{"formula": "InAlS2", "sg": "C2/m", "xc": "r²SCAN", "density of states within about 0.2 eV of the Fermi level [states/eV per atom]": 0.040}